Calculated properties

[MACE-MPA-0 (machine-learned potential)] YIn₃Sb₂S₆ (space group Cm): bulk modulus B_0 = 33 GPa
[MACE-MPA-0 (machine-learned potential)] IrNiSi2 (space group Pmc21): bulk modulus B_0 = 178 GPa
[MACE-MPA-0 (machine-learned potential)] Bi₂PtPdSr₂ (space group Pc): bulk modulus B_0 = 45 GPa
[SevenNet-l3i5 (machine-learned potential)] Sc3TiBi2P2 (space group P3m1): bulk modulus B_0 = 80 GPa
[PET-OMat-S (machine-learned potential)] NbTaHfC₃ (space group P4mm): bulk modulus B_0 = 274 GPa
[SevenNet-l3i5 (machine-learned potential)] Al₂InMgSr (space group Imm2): bulk modulus B_0 = 42 GPa
[DFT-LDA] CdAgCuGeTe₄ (space group I4̄): bulk modulus B_0 = 55 GPa
[r2SCAN meta-GGA] ordered In₀.₅Ga₀.₂₅Al₀.₂₅Sb (space group P4̄m2): bulk modulus B_0 = 49 GPa
[DFT (PBEsol)] PdNiCo₄Y₆ (space group I4/mmm): bulk modulus B_0 = 95 GPa
[DFT (PBEsol)] PbSn₇Rh₄ (space group P4̄3m): bulk modulus B_0 = 111 GPa
[PET-OMat-S (machine-learned potential)] GaCu₂AsSe₄ (space group I4̄2m) (remark: doubtful: the cell is unstable against strain in DFT): bulk modulus B_0 = 58 GPa
[DFT (PBEsol)] GaZn₂Ir₆Hf₃ (space group Immm): bulk modulus B_0 = 234 GPa
[CAM-B3LYP] RbSrH2F (space group P4/mmm): bulk modulus B_0 = 26 GPa
[DFT (PBEsol)] LiAgMgSiSe3Te (space group P1): bulk modulus B_0 = 42 GPa
[MACE-MPA-0 (machine-learned potential)] Cu₂InPd₃ (space group P3̄m1): bulk modulus B_0 = 121 GPa
[rVV10] ordered Ti₃Te₁.₅Se₀.₅ (space group Amm2): bulk modulus B_0 = 50 GPa
[HSE06 hybrid DFT] ordered Ta₀.₅Nb₀.₅C (space group P6̄m2): bulk modulus B_0 = 267 GPa
[DFT (PBEsol)] Ag₃Ti (space group P6₃/mmc): bulk modulus B_0 = 121 GPa
[DFT (PBEsol)] OsTi₃ (space group Immm): bulk modulus B_0 = 169 GPa
[DFT (PBEsol)] ordered CGe₀.₅Si₃.₅ (space group R3m): bulk modulus B_0 = 99 GPa
[PET-OMat-S (machine-learned potential)] GaFe₈ (space group I4/mmm): bulk modulus B_0 = 130 GPa
[PET-OMat-S (machine-learned potential)] RhCu₂Ru₃Mo₂ (space group Amm2): bulk modulus B_0 = 243 GPa
[DFT (PBEsol)] SnHfCa₂O₆ (space group C2/m): bulk modulus B_0 = 167 GPa
[DFT (PBEsol)] B₄CO₄ (space group I4̄): bulk modulus B_0 = 258 GPa
[DFT (PBEsol)] RuNiCuAl2 (space group I4mm): bulk modulus B_0 = 185 GPa
[rVV10] ordered In₀.₂₅Ga₀.₇₅Te₀.₅S₀.₅ (space group P3m1): bulk modulus B_0 = 29 GPa
[r2SCAN meta-GGA] Sr2Mg3O5 (space group Immm): bulk modulus B_0 = 115 GPa
[MACE-MPA-0 (machine-learned potential)] SnLi₂Na₂O₄ (space group C2/m): bulk modulus B_0 = 61 GPa
[rVV10] ordered TiNbSe₀.₅S₀.₅ (space group Imma): bulk modulus B_0 = 68 GPa
[DFT (PBEsol)] In₂Ga₄PSb₅ (space group P3m1): bulk modulus B_0 = 49 GPa
[EAM (force field)] Cu₅Ag₃ (space group Cmmm): bulk modulus B_0 = 111 GPa
[HSE06 hybrid DFT] Ca₂SeH₂ (space group I4/mmm): bulk modulus B_0 = 51 GPa